DFT results

PET-OMAD-S (machine-learned potential) predicts that ordered InP0.5As0.5 in P-4m2, tetragonal (remark: without LO-TO splitting) has a highest-frequency Γ mode without LO–TO splitting of 297 cm-1.

PET-MAD-S 1.6 (machine-learned potential) gives ordered Sn0.25Si0.25Ge0.5 in P-4m2, tetragonal (-3% axial strain along [100] at fixed cross-section) (remark: without LO-TO splitting) a highest-frequency Γ mode without LO–TO splitting of 387 cm-1.